r2SCAN on r2SCAN+rVV10 geometries gives the reaction Si-O + HBr → Si-Br + H-O of one molecule with one Si-O bond in amorphous-phase Si4O5N2 (at one 1.64 Å bond picked for a low transition state and for a low product, with the attacked Si bonded to 3 O and 1 N, and the leaving O to 2 Si at an angle of 94° to the bond) (remark: not checked against measurements; a learned potential made the glass) a ΔE(free molecule + empty glass → pre-reaction complex) of -0.08 eV.

PBE0-D3(BJ) on r2SCAN+rVV10 geometries gives the reaction Ga-O + NH3 → Ga-NH2 + H-O of one molecule with one Ga-O bond in amorphous-phase InGaZnO4 (at one 1.84 Å bond picked as typical, with the attacked Ga bonded to 4 O, and the leaving O to 2 Ga and 1 Zn at angles of 111° and 113° to the bond) (remark: not checked against measurements; a learned potential made the glass; other bonds change too; the search is unsure in glasses with a metal) a ΔE(free molecule + empty glass → pre-reaction complex) of 1.08 eV.

rev-vdW-DF2 on r2SCAN+rVV10 geometries gives the reaction Ge-Se + H2O → Ge-OH + H-Se of one molecule with one Ge-Se bond in amorphous-phase GeSe2 (at one 2.4 Å bond picked as typical, with the attacked Ge bonded to 4 Se, and the leaving Se to 2 Ge at an angle of 101° to the bond) (remark: not checked against measurements; a learned potential made the glass) a ΔE(free molecule + empty glass → pre-reaction complex) of -0.37 eV.

PBE0-D3(BJ) on r2SCAN+rVV10 geometries gives the reaction Ti-O + NH3 → Ti-NH2 + H-O of one molecule with one Ti-O bond in amorphous-phase TiSi2O6 (at one 2.18 Å bond picked for a low product, with the attacked Ti bonded to 6 O, and the leaving O to 3 Ti at angles of 92° and 98° to the bond) (remark: not checked against measurements; a learned potential made the glass; other bonds change too; the search is unsure in glasses with a metal) a ΔE(free molecule + empty glass → pre-reaction complex) of -1.04 eV.